First-principles data

With HSE06 + Boltzmann transport with a constant mean free path, we obtain for tetragonal lanthanum iridium phosphide (LaIrP) (space group I41md) (at the r2SCAN equilibrium geometry) (remark: the same calculation in r2SCAN missed its lab check; a component's sign depends on the scattering that is assumed) a low-field Hall coefficient R0 for H ∥ a at T = 295 K of 2.90 ×10⁻¹⁰ m³/C, a low-field ordinary Hall coefficient RH at 295 K for B ∥ c of 0.950 ×10⁻¹⁰ m³/C and a low-field ordinary Hall constant at 295 K, averaged over field directions (positive if hole-like) of 2.25 ×10⁻¹⁰ m³/C.

Calculations on Chevrel-phase lanthanum molybdenum sulfide (at the r2SCAN equilibrium geometry) with LAK + Boltzmann transport with a constant relaxation time (remark: the same calculation in r2SCAN missed its lab check on Hall coefficients for a constant mean free path; so anisotropic that a polycrystal's value can lie far from the mean) yield a low-field Hall coefficient R0 for H ∥ a at T = 295 K of 11.2 ×10⁻¹⁰ m³/C, a low-field ordinary Hall coefficient RH at 295 K for B ∥ c of 53.7 ×10⁻¹⁰ m³/C and a low-field ordinary Hall constant at 295 K, averaged over field directions (positive if hole-like) of 25.4 ×10⁻¹⁰ m³/C.

With r2SCAN + Boltzmann transport with a constant mean free path, we obtain for L10 MgIn (at the r2SCAN equilibrium geometry) (remark: this method missed its lab check; the mean Hall coefficient's sign depends on the scattering that is assumed; the bands' parts of the mean Hall coefficient nearly cancel, so unequal scattering could change even its sign) a low-field Hall coefficient R0 for H ∥ a at T = 295 K of -0.221 ×10⁻¹⁰ m³/C, a low-field ordinary Hall coefficient RH at 295 K for B ∥ c of 0.103 ×10⁻¹⁰ m³/C and a low-field ordinary Hall constant at 295 K, averaged over field directions (positive if hole-like) of -0.113 ×10⁻¹⁰ m³/C.

With PBEsol + Boltzmann transport with a constant relaxation time, we obtain for tetragonal lithium germanide (LiGe) (space group I41/a) (at the r2SCAN equilibrium geometry) (remark: the same calculation in r2SCAN missed its lab check on Hall coefficients for a constant mean free path; a component's sign depends on the scattering that is assumed) a low-field Hall coefficient R0 for H ∥ a at T = 295 K of -0.109 ×10⁻¹⁰ m³/C, a low-field ordinary Hall coefficient RH at 295 K for B ∥ c of 20.1 ×10⁻¹⁰ m³/C and a low-field ordinary Hall constant at 295 K, averaged over field directions (positive if hole-like) of 6.63 ×10⁻¹⁰ m³/C.

With PBEsol + Boltzmann transport with a constant mean free path, we obtain for orthorhombic SrNiIn4 intermetallic (space group Cmcm) (r²SCAN geometry, a < c < b setting) (remark: the same calculation in r2SCAN missed its lab check) a low-field Hall coefficient R0 for H ∥ a at T = 295 K of -1.51 ×10⁻¹⁰ m³/C, a low-field ordinary Hall constant at 295 K for a field applied along the b direction (positive if hole-like) of 0.339 ×10⁻¹⁰ m³/C, a low-field ordinary Hall coefficient RH at 295 K for B ∥ c of 2.29 ×10⁻¹⁰ m³/C and a low-field ordinary Hall constant at 295 K, averaged over field directions (positive if hole-like) of 0.372 ×10⁻¹⁰ m³/C.

Calculations on Ru5Si3 (space group Pbam) (r2SCAN structure, axes c < a < b) with r2SCAN + Boltzmann transport with a constant relaxation time (remark: this method missed its lab check on Hall coefficients for a constant mean free path; the mean Hall coefficient's sign depends on the scattering that is assumed; so anisotropic that a polycrystal's value can lie far from the mean) yield a low-field Hall coefficient R0 for H ∥ a at T = 295 K of -0.528 ×10⁻¹⁰ m³/C, a low-field ordinary Hall constant at 295 K for a field applied along the b direction (positive if hole-like) of 0.818 ×10⁻¹⁰ m³/C, a low-field ordinary Hall coefficient RH at 295 K for B ∥ c of -1.72 ×10⁻¹⁰ m³/C and a low-field ordinary Hall constant at 295 K, averaged over field directions (positive if hole-like) of -0.478 ×10⁻¹⁰ m³/C.

With LAK + Boltzmann transport with a constant mean free path, we obtain for beta-WB (space group Cmcm) (r2SCAN structure, axes c < a < b) (remark: the same calculation in r2SCAN missed its lab check) a low-field Hall coefficient R0 for H ∥ a at T = 295 K of -0.464 ×10⁻¹⁰ m³/C, a low-field ordinary Hall constant at 295 K for a field applied along the b direction (positive if hole-like) of -0.515 ×10⁻¹⁰ m³/C, a low-field ordinary Hall coefficient RH at 295 K for B ∥ c of -1.14 ×10⁻¹⁰ m³/C and a low-field ordinary Hall constant at 295 K, averaged over field directions (positive if hole-like) of -0.706 ×10⁻¹⁰ m³/C.

With r2SCAN + spin-orbit coupling + Boltzmann transport with a constant relaxation time, we obtain for cubic ScAu2In intermetallic (space group Fm-3m) (at the r2SCAN equilibrium geometry) (remark: the same calculation in r2SCAN missed its lab check on Hall coefficients for a constant mean free path; the mean Hall coefficient's sign depends on the scattering that is assumed) a weak-field ordinary Hall coefficient at 295 K of -0.836 ×10⁻¹⁰ m³/C.

Calculations on hexagonal Lu5Ir3 intermetallic (space group P63/mcm) (at the r2SCAN equilibrium geometry) with PBEsol + Boltzmann transport with a constant mean free path (remark: the same calculation in r2SCAN missed its lab check; the mean Hall coefficient's sign depends on the scattering that is assumed; may not be converged) yield a low-field Hall coefficient R0 for H ∥ a at T = 295 K of -7.18 ×10⁻¹⁰ m³/C, a low-field ordinary Hall coefficient RH at 295 K for B ∥ c of 2.88 ×10⁻¹⁰ m³/C and a low-field ordinary Hall constant at 295 K, averaged over field directions (positive if hole-like) of -3.83 ×10⁻¹⁰ m³/C.

With LAK + Boltzmann transport with a constant mean free path, we obtain for La5Cu4P4O4Cl2 (space group I4/mmm) (r2SCAN structure) (remark: the same calculation in r2SCAN missed its lab check; a component's sign depends on the scattering that is assumed; may not be converged; so anisotropic that a polycrystal's value can lie far from the mean; numerically unsure, as it hardly conducts in one direction) a low-field Hall coefficient R0 for H ∥ a at T = 295 K of 72.8 ×10⁻¹⁰ m³/C, a low-field ordinary Hall coefficient RH at 295 K for B ∥ c of 7.73 ×10⁻¹⁰ m³/C and a low-field ordinary Hall constant at 295 K, averaged over field directions (positive if hole-like) of 51.1 ×10⁻¹⁰ m³/C.

Calculations on hexagonal HfCuGa intermetallic (space group P63/mmc) (at the r2SCAN equilibrium geometry) with LAK + Boltzmann transport with a constant mean free path (remark: the same calculation in r2SCAN missed its lab check; the lattice has imaginary phonons at 295 K in one or more functionals) yield a low-field Hall coefficient R0 for H ∥ a at T = 295 K of 1.05 ×10⁻¹⁰ m³/C, a low-field ordinary Hall coefficient RH at 295 K for B ∥ c of 4.38 ×10⁻¹⁰ m³/C and a low-field ordinary Hall constant at 295 K, averaged over field directions (positive if hole-like) of 2.16 ×10⁻¹⁰ m³/C.

With r2SCAN + Boltzmann transport with a constant mean free path, we obtain for tetragonal I1 Pd1 Te1 (space group P42/mmc) (at the r2SCAN equilibrium geometry) (remark: this method missed its lab check; without dispersion, so weakly bound layers or chains may lie too far apart; so anisotropic that a polycrystal's value can lie far from the mean) a low-field Hall coefficient R0 for H ∥ a at T = 295 K of -4.85 ×10⁻¹⁰ m³/C, a low-field ordinary Hall coefficient RH at 295 K for B ∥ c of -168 ×10⁻¹⁰ m³/C and a low-field ordinary Hall constant at 295 K, averaged over field directions (positive if hole-like) of -59.1 ×10⁻¹⁰ m³/C.